HSE06 (relaxed in HSE06) gives F occupying the oxygen site in a-InGaZnO4 cooled from the melt at 270 K/ps (O site with bonds of 1.83 Å to Ga, 2.02 Å to Zn, and 2.14 and 2.21 Å to In before substitution) (remark: a learned potential made the glass; not checked against measurements; one site in one model) an O vacancy filling energy relative to ½F2 (q = 0 empty, q = +1 filled, EF at the CBM, negative if exothermic) of -4.08 eV and an O vacancy filling energy relative to ½F2 (q = +2 empty, q = +1 filled, EF at the CBM, negative if exothermic) of -4.51 eV. HSE06-D3(BJ)//r2SCAN+rVV10 predicts that the reaction O-AlMe2* + OH → O-AlMe(CH2)* + H2O (hydrogen abstraction by a radical; following O-H* + AlMe3 → O-AlMe2* + CH4; the grafted Al is bonded to one O and one OH of the surface) on α-cristobalite SiO2(101) surface with 4.9 single silanol groups/nm² (cell area 1.63 nm²) has a calculated gap between the highest occupied and lowest unoccupied levels of the unreacted thin slab (surface states included) of 5.93 eV, a slab HOMO energy vs. vacuum before reaction of -7.30 eV, a lowest unoccupied eigenvalue of the slab prior to the step (E_vac = 0) of -1.37 eV, a calculated gap between the highest occupied and lowest unoccupied levels of the reacted thin slab (surface states included, any gaseous product removed) of 3.77 eV, a position of the slab's highest filled level on the vacuum scale following the reaction and release of any volatile product of -6.69 eV and a vacuum-referenced LUMO level of the slab after the step and desorption of any gaseous product of -2.93 eV.